First-principles data

At the HSE06 on r2SCAN geometries level, an O atom (bonded to 3 Ga; to 2 Ga and 1 Zn without the defect; 1.76 Å from the defect) at an O vacancy (charge +2; the missing O was bonded to 3 Ga; nearest metals Ga at 1.9 Å, Ga at 1.9 Å, Ga at 2.1 Å, Ga at 3.2 Å and Zn at 3.5 Å) in non-crystalline Ga-Zn oxide of metal composition Ga:Zn = 2:1 (remark: such values missed their lab check; a learned potential made the glass; includes a lasting rearrangement of the glass) shows a quadrupole coupling C_Q of ¹⁷O of 5.56 MHz.
According to G0W0@ωB97X-D3(BJ)//ωB97X-D3(BJ), gaseous GeH3(NMe2) (name: (dimethylamino)germane) has a binding energy of occupied level 1 (counted from the highest, with levels of like energy grouped) of 8.7 eV, a binding energy of occupied level 2 (counted from the highest, with levels of like energy grouped) of 11.9 eV, a binding energy of occupied level 3 (counted from the highest, with levels of like energy grouped) of 12.3 eV, a binding energy of occupied level 4 (counted from the highest, with levels of like energy grouped) of 12.4 eV, a binding energy of occupied level 5 (counted from the highest, with levels of like energy grouped) of 13.2 eV and a binding energy of occupied level 6 (counted from the highest, with levels of like energy grouped) of 13.9 eV.
According to r2SCAN on r2SCAN+rVV10 geometries, intact adsorbed MeOH on bare Si(111), with adatoms and rest atoms (2×2) (coverage 0.65 per nm²) (remark: the real surface's full reconstruction is left out) has a shift of the vacuum level by the adsorbate (relative to the adsorbate-free surface) of -1.03 eV.
According to RPBE//r2SCAN+rVV10, the etch step *TaF3 + *F → TaF4(g) (the Ta is an adatom, and takes F from the terrace) on Ta(110) with 3.3 F per nm² on its terrace (1.23 nm² cell) (remark: not checked against measurements; a lower path may exist; its electronic state is in doubt) has an activation barrier (from the start of the path) of 0.60 eV.
At the optB86b-vdW level, a bilayer of GaSe-type Ga2SeTe (Se-Ga-Ga-Te from the bottom) on ZrSe2 sliding from AbC AccA to AbC BaaB stacking (sites lettered from the bottom, anions in capitals, strained to a common lattice) (remark: not checked against measurements; rough, as the gap is nearly or fully closed) shows a change in the electrostatic potential step (vacuum above minus below) of -31.6 mV and a switchable 2D polarization (half the magnitude of the change in the vertical dipole per area) of 0.140 pC/m.
According to RPBE//rev-vdW-DF2, the reaction SiI3OC(CH3)(CHC(CH3)(O))* → SiI2OC(CH3)(CHC(CH3)(O))* + I* on Ni/Si-terminated NiSi(010) (axes b < a < c) (remark: the barrier may be too low, as DFT didn't follow the whole path; it probably has a faster way to split; may include a sideways shift of the top layer, which this method favours) has an energy of the transition state relative to the gas-phase reactant of 0.00 eV.
According to DD-RSH-CAM, Al-site Pd in ordered AlSb0.125As0.875 (F-43m, #216) (ordered alloy, 16e, local environment 3As+1Sb, average bond 2.49 Å) has a distance from the Pd atom to its nearest neighbour, As (charge +1) of 2.42 Å, a displacement of the Pd atom from the lattice site (charge +1) of 0.24 Å, a distance from the Pd atom to its nearest neighbour, As (charge 0) of 2.44 Å, a displacement of the Pd atom from the lattice site (charge 0) of 0.22 Å, a distance from the Pd atom to its nearest neighbour, As (charge -1) of 2.43 Å and a displacement of the Pd atom from the lattice site (charge -1) of 0.25 Å.
According to r2SCAN+rVV10, the reaction O-H* + Si2Cl6 → O-Si(SiCl3)Cl2* + HCl (first ligand exchange; SiCl3 = trichlorosilyl) on amorphous HfO2 with 6.7 × 10¹⁴ OH groups/cm² (calculated in a cell of 1.19 square nanometers) (remark: one patch of a glass that a learned potential made) has a zero-point correction to the adsorption energy before reaction of 0.04 eV.
According to HSE06//r2SCAN+rVV10, the reaction O(surface) + F2(g) → 2 F(surface) + 1/2 O2(g) on fluorinated monoclinic ZrO2(001) surface bearing 7.5 bridging F/nm², after 1.9 O/nm² were each substituted by 2 F (simulation cell with a 1.07 nm² cross-section parallel to the surface) (remark: not checked against measurements; a rebuilt layer, which a real surface needn't reach) has a mean reaction energy (from zero up to this coverage) of -4.76 eV.
At the LAK ΔSCF on r2SCAN geometries level, a Zn atom (neighbours O at 1.88, 1.91, 2.03 and 2.13 Å; nearest metal Ga at 3.01 Å) in amorphous mixed oxide of indium, gallium and zinc in the atomic proportions 3:1:1 (undefected host, quenched structure no. 8) (remark: not checked against measurements; a learned potential made the glass) shows a core-level Zn 2p binding-energy shift (relative to its element's mean in the defect-free film) of 0.19 eV.
According to r²SCAN, an O atom (bonded to 2 In and 1 Ga; to 2 In and 2 Ga without the defect; 3.25 Å from the defect) at interstitial H (charge +1; as a hydroxyl; nearest metals In at 2.6 Å, Ga at 2.6 Å, In at 2.7 Å, In at 2.8 Å and In at 3.5 Å) in non-crystalline In-Ga oxide of metal composition In:Ga = 2:1 (remark: not checked against measurements; a learned potential made the glass; without the cell's charged background, about 0.2 eV higher per unit of positive charge; with the core hole its sign may differ) has an initial-state O 1s binding-energy shift (relative to its element's mean in the defect-free film) of 0.25 eV and an initial-state O 1s binding-energy shift (relative to the same atom without the defect) of 0.12 eV.
At the r2SCAN molecular dynamics level, the recoil ejection of SiH from the surface of 4H-SiC(0001) with each top-layer Si atom saturated by one H (kick 50° from the outward normal at a random open azimuth to the group SiH as a whole, which has 3 Si-C bonds to the surface and whose Si lies 1.49 Å below the highest atom, 0.98 nm² cell at 0 K, one trajectory after a recoil of 14.91 eV) shows a rise of the SiH (at 105.82 fs) of 3.51 Å, a rise of the SiH (at 150.53 fs) of 4.01 Å and a rise of the SiH (at 213.66 fs) of 4.51 Å.
At the G0W0 from r2SCAN + r2SCAN relaxation energies level, interstitial Pd in ZrSiO4 (I41/amd) (remark: a lower state may be missing; less sure for a partly filled d or f shell; a charge may not be stable; the carriers may be the host's own; the host's gap may be too narrow; not converged with the cell's size; not checked against measurements) shows a transition level above valence band (-2/-3) of 7.03 eV.
According to rev-vdW-DF2//r2SCAN+rVV10, the removal of one surface atom as AuCl3(g) on gold (100) surface, bare before adsorption, with 11.9 × 10¹⁴ Cl atoms/cm² adsorbed (simulation cell with a 1.34 nm² cross-section parallel to the surface) (remark: not checked against measurements; a rebuilt layer, which a real surface needn't reach; an upper bound) has a removal energy (at the easiest site found, with any ligands taken from the surface) of 2.15 eV.
At the ωB97M-V/SMD//B3LYP-D4 with 12 explicit outer waters level, [Ge(C2H3NO2)(OH)4]2− in water (octahedral, singlet, ligand bound by 1 O on N and 1 carbonyl O; ligand, in any protonation state: acetohydroxamate) shows a total intrinsic atomic orbital charge on the outer waters of -0.79 e.
At the transition-state theory with Eckart tunneling on PW6B95-D3(BJ)//ωB97X-D3(BJ) level, the gas-phase addition MoO2Cl2 + HF → MoO(OH)Cl2F (remark: not checked against measurements; may be far slower at low pressure) shows a log10 of the rate constant in cm³ molecule⁻¹ s⁻¹ (100 °C, high-pressure limit) of -21.6, a log10 of the rate constant in cm³ molecule⁻¹ s⁻¹ (200 °C, high-pressure limit) of -19.9, a log10 of the rate constant in cm³ molecule⁻¹ s⁻¹ (300 °C, high-pressure limit) of -18.7 and a log10 of the rate constant in cm³ molecule⁻¹ s⁻¹ (400 °C, high-pressure limit) of -17.9.
According to r2SCAN+rVV10, the reaction Se-Se + H2 → Se-H + H-Se of one molecule with one Se-Se bond in GeSe2 in non-crystalline form (at one 2.34 Å bond picked as typical, with the attacked Se bonded to 1 Se and 1 Ge, and the leaving Se to 1 Se and 1 Ge at an angle of 102° to the bond, at the transition state) (remark: a learned potential made the glass; other bonds change too) has a Bader charge of the attacked Se of -0.15 e, a Bader charge of the leaving Se of -0.52 e, a Bader charge of the molecule's attacking H of -0.11 e and a Bader charge of the transferred H of 0.09 e.
According to r²SCAN, interstitial H next to interstitial H in α-SnO (P4/nmm) (charge +2, C1 symmetry, local vibrational mode: the 5th highest of 6, a bend or wag of H across its bond to O) (remark: the structure may be metastable in r2SCAN) has a harmonic wavenumber of 834 cm-1, a harmonic wavenumber (D in place of H at both of the defect's H) of 616 cm-1 and a harmonic wavenumber (¹⁸O in place of ¹⁶O at an O 0.99 Å from the defect's H) of 831 cm-1.
At the DD-PBE0 on HSE06 geometries level, a defect pair of Ga-site Cd and Ga-site Si in wurtzite gallium(III) nitride (charge +1, spin 1/2, about C1 symmetry, nucleus: Ga with 4 N at 1.93 to 1.97 Å, 5.16 Å from the atom with the most spin) (remark: the isotropic part lacks core polarization) shows an isotropic ⁶⁹Ga hyperfine coupling a of -19.5 MHz and an axial ⁶⁹Ga hyperfine coupling b (A∥ = a + 2b) of 2.78 MHz.
At the harmonic transition-state theory on optB88-vdW//rev-vdW-DF2 level, the H-elimination step cyclo[CCHCH2CH2CHCHCH2CH]* → cyclo[CCH2CH2CHCCHCH2CH]* + H* on an Pt(111) slab (remark: the same calculation in rev-vdW-DF2 missed its lab check on barriers) shows a log10 of the forward rate constant in s⁻¹ (200 °C) of 7.6, a log10 of the forward rate constant in s⁻¹ (300 °C) of 8.5, a log10 of the forward rate constant in s⁻¹ (400 °C) of 9.1 and a log10 of the backward rate constant in s⁻¹ (300 °C, per site at unit coverages) of 5.9.
According to DLPNO-CCSD(T)/CBS//B3LYP-D4 plus ωB97M-V/SMD solvation with no outer waters, the ligand exchange [Zr(OH)4(H2O)2] + C6H15NO3 → [Zr(C6H12NO3)(OH)(H2O)] + 4 H2O in water (ligand, in any protonation state: triethanolamine) (remark: not checked against measurements, and ωB97M-V/SMD's mean absolute error on binding constants is 9.3 log units) has a log10 of the equilibrium constant at 25 °C of 9.6.
At the r²SCAN level, N_O near the a-Al2O3/a-InGa3Zn2O8 interface (at a depth of 5.2 Å in amorphous Al2O3 from interface 1, 4-fold coordinated by Al) (remark: one site in one model; shallow levels aren't counted; includes a wider rearrangement of the stack; a more oxidized form may be more stable) shows a stable charge with the Fermi level at the VBM of amorphous InGa3Zn2O8 of 5 e and a stable charge with the Fermi level at the CBM of amorphous InGa3Zn2O8 of -1 e.
According to r2SCAN+rVV10, the band of the wag of NH2 bonded to Hf and Si (mixed with the twist of NH2 bonded to Hf and Si; the 2nd highest in wavenumber of 4 such; one mode per cell) at the reacting site after the step N-H* + HfBr4 → N-HfBr3* + HBr on β-Si3N4(0001) with 6.0 NH2 and 6.0 NH per nm² (1.5 nm² cell) (remark: the product may have lower forms) has a share of the named motion in the band of 50 %.
At the HSE level, aluminum in place of silicon close to where SiO2 meets the polar surfaces of the 4H polytype of SiC (1.4 Å into the 4H-SiC from interface 2, the C face, (000-1), of 4H-SiC against SiO2, at a site bonded to 4 C, Fermi level at the VBM of 4H-SiC, against fcc Al and Si) (remark: one site in one model; includes a wider rearrangement of the stack; a hybrid's energy for a metal is a doubtful reference; not checked against measurements) shows a formation energy (charge +1) of 2.65 eV.
At the r2SCAN on HSE06 geometries level, a defect pair of Al-site C and Al-site Mg in alpha-aluminium oxide (R-3c, #167) (charge -1, spin 1/2, about C1 symmetry, nucleus: Al with 6 O at 1.82 to 2.12 Å, 3.18 Å from the atom with the most spin) shows a quadrupole coupling eQVzz/h of ²⁷Al of 5.23 MHz and a net spin on the atom (in its Voronoi cell) of 0.010 electrons.
According to r2SCAN+rVV10, As-substituted zinc blende Al0.67Sc0.33N (4.17% of anion sites) (0 GPa, Al32Sc16N46As2 quasirandom supercell, single configuration) has an effective coordination number of Al of 3.8, a mean bond length of Al of 1.915 Å, an effective coordination number of Sc of 4.0, a mean bond length of Sc of 2.087 Å, an effective coordination number of N of 3.8 and a mean bond length of N of 1.954 Å.
At the r²SCAN level, an O atom (bonded to 2 In and 2 Zn; 2.72 Å from the defect) at an O vacancy holding two H (charge 0; as two H on metals; the missing O was bonded to 2 In, 1 Ga and 1 Zn; nearest metals Zn at 2.1 Å, Ga at 2.1 Å, In at 2.2 Å, In at 2.3 Å and In at 3.4 Å) in amorphous mixed oxide of indium, gallium and zinc in the atomic proportions 5:1:3 (remark: not checked against measurements; a learned potential made the glass; with the core hole its sign may differ) shows an initial-state O 1s binding-energy shift (relative to its element's mean in the defect-free film) of -0.27 eV and an initial-state O 1s binding-energy shift (relative to the same atom without the defect) of 0.16 eV.
At the ωB97M-V/SMD//B3LYP-D4 level, the second intermediate of Si–Ge bond scission in SiH2(GeH3)–GeH3 (SiGe cluster model) by aqueous F⁻ (2 further explicit waters, etchant at 1 mol/L, associative path; at this point: with the bond broken and a new group on the center) shows an intrinsic atomic orbital charge on the central Si of 0.93 e, an intrinsic atomic orbital charge on the leaving Ge of -0.41 e and a Si-F Wiberg bond order (new bond) of 0.54.
At the optB88-vdW//rev-vdW-DF2 level, AlI3* → AlI2* + I* on the Al-terminated Al3Ti(110) surface with 3.6 N(CH3)2/nm² preadsorbed (1.4 nm² of surface per periodic cell) (remark: the same calculation in rev-vdW-DF2 missed its lab check on clean surfaces' barriers; the barrier may be too high, as the path starts above the reactants' lowest state; the saddle has no imaginary mode on a rigid slab; the layer rearranges into a higher form than its reference, and a lower one may exist) shows an energy of the transition state relative to the gas-phase reactant of -0.45 eV and an energy of the transition state less that on the clean surface, both relative to the gas of 1.92 eV.
According to r²SCAN, Pd_i in amorphous HfO2 (q = -1, average of the lowest-energy sites of the cells) (remark: this method missed its lab check; a learned potential made the glass; an electronic state is unsure) has a distance from Pd to its nearest atom of 2.25 Å.
According to rev-vdW-DF2, CHC adsorbed on Si-terminated NbSi2(10-12) precovered with 11.7 Si per nm² (1.53 nm² cell) (remark: this method missed its lab check on clean surfaces; the surface itself rearranges; the layer has a lower arrangement that the search missed) has a formation energy (against CH4(g) and H2(g)) of 3.01 eV and a change in adsorption energy from the clean surface (positive if weaker) of 0.90 eV.
At the RPBE//rev-vdW-DF2 level, the reaction HfCp(NH)* → Hf(Cp)* + NH* on Hf/N-terminated HfN(100) (remark: this method puts whole depositions too far uphill) shows a reaction energy (each species adsorbed separately) of 1.51 eV.